Computed values

When IrOsW2 (space group Pmm2) is calculated with DFT-r2SCAN, the D_calc is 20.85 g/cm^3, the energy relative to competing phases is 99 meV/atom, the atomisation energy per atom is 7.88 eV/atom and the electronic DOS g(E_F) is 0.86 per eV per atom.
We ran DFT-r2SCAN on Th3P4-type Ti3N4 and found that its D_calc is 5.19 g/cm^3, its energy relative to competing phases is 230 meV/atom and its atomisation energy per atom is 6.22 eV/atom.
We ran DFT-r2SCAN on Pb3Sb4O9 (space group R3) and found that its D_calc is 6.83 g/cm^3, its energy relative to competing phases is 44 meV/atom and its atomisation energy per atom is 4.08 eV/atom.
When AgCs4PO4 (space group P21/c) is calculated with DFT-r2SCAN, the D_calc is 4.62 g/cm^3, the energy relative to competing phases is 29 meV/atom and the atomisation energy per atom is 3.88 eV/atom.
When CaSc2O4 (Pnma) is measured, the density is 3.89 g/cm³. When CaSc2O4 (space group Fd-3m) is calculated with DFT-r2SCAN, the D_calc is 3.46 g/cm^3, the energy relative to competing phases is 25 meV/atom and the atomisation energy per atom is 6.74 eV/atom.
When NaCa2Ga2N2F (space group I4/mmm) is calculated with DFT-r2SCAN, the D_calc is 3.95 g/cm^3, the energy relative to competing phases is 47 meV/atom, the atomisation energy per atom is 4.01 eV/atom and the electronic DOS g(E_F) is 0.10 per eV per atom.
When Ga3Sc2Nd3O12 (space group Ia-3d) is calculated with DFT-r2SCAN, the D_calc is 5.95 g/cm^3 and the energy relative to competing phases is -37 meV/atom.
When K2SnCl2F2 (space group Pnma) is calculated with r2SCAN+rVV10, the D_calc is 3.03 g/cm^3, the energy relative to competing phases is 23 meV/atom and the atomisation energy per atom is 3.73 eV/atom.
When Y2TmO3BrCl2 (space group P-3m1) is calculated with r2SCAN+D4, the D_calc is 5.13 g/cm^3 and the energy relative to competing phases is 9 meV/atom.
When In3As2P (space group I-4m2) is calculated with r2SCAN+rVV10, the D_calc is 5.34 g/cm^3, the energy relative to competing phases is 4 meV/atom and the atomisation energy per atom is 3.29 eV/atom.
We ran DFT-PBEsol on PdLiH2 (space group P4/mmm) and found that its D_calc is 6.26 g/cm^3, its energy relative to competing phases is 40 meV/atom and its electronic DOS g(E_F) is 0.19 per eV per atom.
When BeNi2Si2 (space group P-3m1) is calculated with DFT-r2SCAN, the D_calc is 5.41 g/cm^3, the energy relative to competing phases is -22 meV/atom, the atomisation energy per atom is 4.96 eV/atom and the electronic DOS g(E_F) is 0.21 per eV per atom.
We ran DFT-r2SCAN on ZnPbRb2S4 (space group I-42m) and found that its D_calc is 4.38 g/cm^3, its energy relative to competing phases is 89 meV/atom and its atomisation energy per atom is 3.08 eV/atom.
When TiHf2O6 (space group C2/c) is calculated with DFT-r2SCAN, the D_calc is 8.18 g/cm^3 and the energy relative to competing phases is 47 meV/atom.
We ran r2SCAN+rVV10 on Cu2BaNaSb2 (space group P-3m1) and found that its D_calc is 5.71 g/cm^3, its energy relative to competing phases is 67 meV/atom, its atomisation energy per atom is 3.38 eV/atom and its electronic DOS g(E_F) is 0.37 per eV per atom.
When NbTi2C2N (space group Immm) is calculated with DFT-r2SCAN, the D_calc is 6.08 g/cm^3, the energy relative to competing phases is 30 meV/atom, the atomisation energy per atom is 7.15 eV/atom and the electronic DOS g(E_F) is 0.29 per eV per atom.